Calculated properties

At the r2SCAN+D4 level, an antimony atom occupying a selenium lattice site (site 1 of 2) in Zn5MgSe4Te2 (space group P31m) (1 in 12) shows a substitutional energy of 2.9 eV.
At the GGA-PBEsol level, a scandium atom occupying an yttrium lattice site (site 1 of 2) in Y6AsN2S2 (space group C2/m) (1 in 24) shows a substitutional energy of 0.2 eV.
According to r²SCAN, an iron atom occupying an indium lattice site in InCuTe2 (space group I-42d) (1 in 8) has a substitutional energy of 1.3 eV.
At the r²SCAN level, Cu substituting for Ni in Co2NiB (space group C2) (1 in 8) (remark: doubtful) shows a substitutional energy of 0.6 eV.
According to PET-OMat-S (machine-learned potential), a tantalum atom occupying a scandium lattice site in Rh5FeSc2B2 (space group P4/mbm) (1 in 8) has a substitutional energy of 1.3 eV.
At the r²SCAN level, a hafnium atom occupying a tantalum lattice site in Ru5Nb3Ta2 (space group P2/m) (1 in 6) shows a substitutional energy of -0.4 eV.
According to optB88-vdW, a bismuth atom occupying an arsenic lattice site (9-fold site) in Rh6CaAs4 (space group P-6m2) (1 in 12) (remark: doubtful: it includes the strain energy of another functional's geometry) has a substitutional energy of 2.2 eV.
According to PET-OMat-S (machine-learned potential), Au substituting for Pd (site 2 of 2) in Ti3Pd4Ag (space group Pmma) (1 in 16) has a substitutional energy of 0.3 eV.
At the GGA-PBEsol level, a germanium atom occupying an arsenic lattice site (site 2 of 2) in a sheet of As2O3 (1 in 8) shows a substitutional energy of 0.6 eV.
According to GGA-PBEsol, Ta substituting for W in WMo5Co7 (space group R3m) (1 in 4) has a substitutional energy of -0.7 eV.
At the r2SCAN+rVV10 level, a sulfur atom occupying a nitrogen lattice site (next to 6 Ti) in Ti2HfN3 (space group P4/nmm) (1 in 24) (remark: doubtful) shows a substitutional energy of 2.2 eV.
At the HSE level, O substituting for S (site 4 of 4) in Y2MnS4 (space group Cmc21) (1 in 16) (remark: not the ground state) shows a substitutional energy of -1.8 eV.
According to GGA-PBEsol, a hafnium atom occupying a niobium lattice site in Cr3Si-type PtNb3 (1 in 24) has a substitutional energy of -0.4 eV.
According to SevenNet-0 (machine-learned potential), a platinum atom occupying an iridium lattice site in IrCuS2 (space group P21/m) (1 in 8) has a substitutional energy of 0.0 eV.
At the BEEF-vdW level, an aluminum atom occupying a zinc lattice site (5-fold site) in Ga4Zn3PtSr2 (space group C222) (1 in 9) (remark: doubtful: it includes the strain energy of another functional's geometry) shows a substitutional energy of 0.1 eV.
At the SOGGA11 level, an aluminum atom occupying a boron lattice site in CrB-type NbB (1 in 14) (remark: doubtful: it includes the strain energy of another functional's geometry) shows a substitutional energy of 2.4 eV.
At the GGA-PBEsol level, a bromine atom occupying a tellurium lattice site (next to 2 Cu and 2 Zr) in ZrCu2Te3 (space group C2/m) (1 in 12) (remark: doubtful: it relaxed to a cell whose proportions differ from the given one's by over 8%) shows a substitutional energy of -0.1 eV.
According to HSE, N substituting for Se (site 1 of 2) in 4Hb-TaSe2 (space group P63/mmc) (1 in 24) (remark: doubtful: it includes the strain energy of another functional's geometry) has a substitutional energy of 0.3 eV.
At the MS2 level, As substituting for Bi in Ca4BiTe2Br (space group I4/mmm) (1 in 5) (remark: doubtful: it includes the strain energy of another functional's geometry) shows a substitutional energy of -1.1 eV.
At the GGA-PBEsol level, a cobalt atom occupying a platinum lattice site in fluorite-type In2Pt (1 in 8) shows a substitutional energy of 1.7 eV.
According to HSE, I substituting for Te in NiIn2Te4 (space group I-4) (1 in 20) has a substitutional energy of -5.9 eV.
At the HSE level, P substituting for Te in LaBiTe (space group P4/nmm) (1 in 8) (remark: doubtful: it includes the strain energy of another functional's geometry) shows a substitutional energy of 2.1 eV.
At the rVV10 level, a bromine atom occupying a selenium lattice site in Y2TeSe (space group R3m) (1 in 7) (remark: doubtful: it includes the strain energy of another functional's geometry) shows a substitutional energy of 1.6 eV.
According to SevenNet-0 (machine-learned potential), a lithium atom occupying a calcium lattice site in Zn3RuCa2 (space group R-3m) (1 in 8) has a substitutional energy of 0.1 eV.
At the GGA-PBEsol level, a selenium atom occupying a phosphorus lattice site in a sheet of GeP (1 in 24) shows a substitutional energy of 0.4 eV.
According to PET-OMat-S (machine-learned potential), a tellurium atom occupying a bromine lattice site in Ba2F2BrI (space group P4mm) (1 in 4) has a substitutional energy of 3.0 eV.
At the PET-OMat-S (machine-learned potential) level, Si substituting for Sb in GaAlSb2 (space group C222) (1 in 16) shows a substitutional energy of 0.5 eV.
At the MACE-MPA-0+D3(BJ) (machine-learned potential) level, a chlorine atom occupying a sulfur lattice site (site 1 of 5) in Pt2Sn3S10 (space group C2/m) (1 in 30) shows a substitutional energy of -0.6 eV.
At the r2SCAN+SOC level, a gallium atom occupying a silicon lattice site in Ru2HfSi2 (space group I4/mmm) (1 in 10) shows a substitutional energy of 1.3 eV.
At the HSE level, Li substituting for Zn in a sheet of ZnMoO4 (1 in 6) (remark: doubtful: it includes the strain energy of another functional's geometry) shows a substitutional energy of 1.6 eV.
At the HSE level, Au substituting for Zn in Ag2ZnSiO4 (space group Pc) (1 in 4) shows a substitutional energy of 4.8 eV.
At the PBEsol+D3(BJ) level, a tin atom occupying a bismuth lattice site in BiCuBa (space group P63/mmc) (1 in 8) (remark: doubtful: it includes the strain energy of another functional's geometry) shows a substitutional energy of 0.5 eV.